DFT results

CoZn2In (Pmmm) by r²SCAN => magnetic moment per atom 0.0 μ_B/atom
LiAgFeNbO5 (Cmc2_1) by r²SCAN => magnetic moment per atom 0.0 μ_B/atom
Ca2LaYMg2Ta2O12 (P1) by r²SCAN => magnetic moment per atom 0.0 μ_B/atom
As2S5 (Fdd2) by r2SCAN+rVV10 => magnetic moment per atom 0.0 μ_B/atom
Ti2SeS2 (Cmc2_1) by r2SCAN+rVV10 => magnetic moment per atom 0.0 μ_B/atom
InMoN2 (C2/m) by r²SCAN => magnetic moment per atom 0.0 μ_B/atom
ZrCoNi2P (Pmm2) by r2SCAN+rVV10 (remark: the magnetic order is undecided) => magnetic moment per atom 0.5 μ_B/atom
ZrNbO4 (C2/m) by r²SCAN => magnetic moment per atom 0.2 μ_B/atom
Sc2Mg2N (P-3m1) by r²SCAN (remark: the magnetic order is undecided) => magnetic moment per atom 0.2 μ_B/atom
TaMoCrC (P4mm) by r²SCAN => magnetic moment per atom 0.0 μ_B/atom
HfMn2C2 (P-3m1) by r²SCAN => magnetic moment per atom 0.0 μ_B/atom
c-boron nitride by GGA-PBEsol => magnetic moment per atom 0.0 μ_B/atom
Zn2WO4 (C2221) by r2SCAN+U => magnetic moment per atom 0.0 μ_B/atom
MnRu3Ge6 (Pcc2) by r²SCAN => magnetic moment per atom 0.0 μ_B/atom
Ca2SnS4 (Pbam) by r2SCAN+rVV10 => magnetic moment per atom 0.0 μ_B/atom
Cs4Mg2CoMn(CN)12 (P4/mmm) by r²SCAN => magnetic moment per atom 0.0 μ_B/atom